* Fe6Al2B [P-62m], neutral Al-on-Fe antisite (14-fold site), 27-atom cell: HSE06 D(E) averaged from about 0.4 eV below to about 0.4 eV above EF 0.269 states/eV per atom, spin polarisation in the vicinity of the Fermi level -39.60 %, total spin moment per cell 43.17 Bohr magnetons, largest atomic spin magnetic moment 2.881 Bohr magnetons
* trigonal hafnium zirconium chromium nitride (Hf2Zr3CrN6) [P-3m1, no. 164]: PBEsol D(E) averaged from about 0.4 eV below to about 0.4 eV above EF 0.292 states/eV per atom, spin polarisation in the vicinity of the Fermi level -16.22 %, largest atomic spin magnetic moment 1.752 Bohr magnetons
* cubic intermetallic TiVCrMn [F-43m, no. 216], neutral chromium on the vanadium site, 32-atom host supercell: MS-PBEl D(E) averaged from about 0.4 eV below to about 0.4 eV above EF 1.165 states/eV per atom
* La3Al2O7 [I4/mmm], Pb substituting for Al, 1 in 8: BEEF-vdW D(E) averaged from about 0.4 eV below to about 0.4 eV above EF 0.153 states/eV per atom
* monoclinic cobalt palladium selenide (Co2PdSe4) [C2/m, no. 12]: SCAN D(E) averaged from about 0.4 eV below to about 0.4 eV above EF 0.434 states/eV per atom
* Sc5RuNi2 [I4/mcm], neutral Ni vacancy, 32-atom cell: HSE06 D(E) averaged from about 0.4 eV below to about 0.4 eV above EF 0.638 states/eV per atom
* Ti4NiPt [P4/mmm]: BEEF-vdW D(E) averaged from about 0.4 eV below to about 0.4 eV above EF 0.871 states/eV per atom
* Sr2Pt6BSb [R-3m]: r2SCAN D(E) averaged from about 0.4 eV below to about 0.4 eV above EF 0.307 states/eV per atom
* Sc8C2O [C2/m], neutral C vacancy, 33-atom cell: v2-sregTM D(E) averaged from about 0.4 eV below to about 0.4 eV above EF 1.130 states/eV per atom
* hexagonal Sc3GeN2 [P63/mmc, no. 194], neutral scandium vacancy defect (3-fold site), 36-atom host supercell: PBEsol D(E) averaged from about 0.4 eV below to about 0.4 eV above EF 0.221 states/eV per atom
* orthorhombic tungsten titanium molybdenum sulfide (W2TiMoS8) [Pmm2, no. 25]: HSE06+D3(BJ) D(E) averaged from about 0.4 eV below to about 0.4 eV above EF 0.166 states/eV per atom
* orthorhombic intermetallic Mg3La4 [Cmmm, no. 65]: PBEsol D(E) averaged from about 0.4 eV below to about 0.4 eV above EF 1.383 states/eV per atom
* 1T-TiS2 [P-3m1, no. 164]: rVV10 D(E) averaged from about 0.4 eV below to about 0.4 eV above EF 0.247 states/eV per atom
* eta-Fe5Si3, aluminum at the iron position (15-fold site), 1/20 substitution: PBEsol D(E) averaged from about 0.4 eV below to about 0.4 eV above EF 0.843 states/eV per atom, spin polarisation in the vicinity of the Fermi level -29.27 %, largest atomic spin magnetic moment 1.773 Bohr magnetons
* Ag5Se4 [I4/m], Au substituting for Ag (6-fold site), 1 in 15: optPBE-vdW D(E) averaged from about 0.4 eV below to about 0.4 eV above EF 0.469 states/eV per atom
* hexagonal tantalum tungsten nitride (Ta2WN3) [P-6m2, no. 187], neutral nitrogen vacancy defect (next to 3 Ta and 3 W), 24-atom host supercell: MS-PBEl D(E) averaged from about 0.4 eV below to about 0.4 eV above EF 0.246 states/eV per atom